DFT results

According to GGA-PBE, the (100) facet of Ti<sub>2</sub>GeSi<sub>3</sub> (space group C2) (4.2 Å film) has a near-Fermi-level density of states (DOS, window half-width ≈ 0.2 eV) of 0.649 states/eV per atom.
According to GGA-PBE, MoTaN<sub>2</sub> (space group P-3m1) has a lattice parameter a of 2.895 Å, a unit-cell edge length c of 5.790 Å, a volumetric mass density of 12.05 g/cm^3, a mean NN distance of 2.208 Å and a min. internuclear distance of 2.205 Å.
According to GGA-PBEsol, SnGeO<sub>4</sub> (space group Cmmm) has an E<sub>form</sub> of -1.7 eV per atom.
At the PET-OMAD-S (machine-learned potential) level, the (11-20) surface of NbMo2CN2 (space group P3m1) (8.8 Å film) shows a surface energy γ of 2.7 J/m2.
At the vdW-DF-C09 level, Sn substituting for Al (site 2 of 2) in InGaAl2O6 (space group R3) (1 in 8) (remark: doubtful: it includes the strain energy of another functional's geometry) shows a substitutional energy of 5.4 eV.
According to PBE+D3(BJ), a 2D sheet of GaInSe<sub>2</sub> (space group P3m1) (2 layers) has a cleavage energy of 0.3 J/m2.
According to r²SCAN, the V<sub>Mg</sub><sup>0</sup> defect (site 1 of 2) in SnMg<sub>2</sub>SiN<sub>4</sub> (space group I-4) (32-atom cell, from the pure elements) (remark: doubtful: it includes the strain energy of another functional's geometry) has a defect formation energy of 6.8 eV.
At the GGA-PBE level, the (100) facet of SnTiSr<sub>2</sub>O<sub>6</sub> (space group I4/m) (5.6 Å film) shows a VBM depth below vacuum of 5.4 eV.
At the r²SCAN level, TiMg<sub>2</sub>GeO<sub>6</sub> (space group R3) shows a cell volume per atom of 10 Å³/atom.
At the GGA-PBEsol level, the (001) facet of FeSi-type ruthenium monosilicide (space group P2<sub>1</sub>3) (9.4 Å film) shows a mean NN distance of 2.398 Å, a separation of the film's two opposite outermost atomic planes of 7.744 Å and a min. internuclear distance of 2.376 Å.
At the PET-MAD-S 1.6+D3(BJ) (machine-learned potential) level, Sb<sub>4</sub>Se<sub>3</sub>SI<sub>4</sub> (space group Pm) shows a cell volume per atom of 31 Å³/atom.
According to PBE+D3(BJ), Au<sub>4</sub>Br<sub>3</sub>Cl (space group Imm2) has a volumetric mass density of 8.137 g/cm^3, a mean NN distance of 2.390 Å, a lattice parameter a of 6.926 Å, a b-axis length of 7.021 Å, a unit-cell edge length c of 8.923 Å and a mean separation ⟨d⟩ between chlorine and its 2 closest neighbors of 2.320 Å.
According to LDA, the (110) surface of HfW2CrN2 (space group P4mm) (4.3 Å film) (remark: doubtful) has a surface energy γ of 2.4 J/m2.
According to LDA, the (100) facet of titanium monosilicide (TiSi) (space group Cmmm) (3.6 Å film) has a workfunction of 4.0 eV.
At the GGA-PBE level, the (11-20) surface of ScAlO3 (space group R3c) (5.1 Å film) shows an E<sub>vac</sub> − E<sub>CBM</sub> of 2.6 eV.
According to revPBE, ZnCdMgTe<sub>3</sub> (space group P6<sub>3</sub>mc) has a theoretical E<sub>g</sub> of 1.2 eV.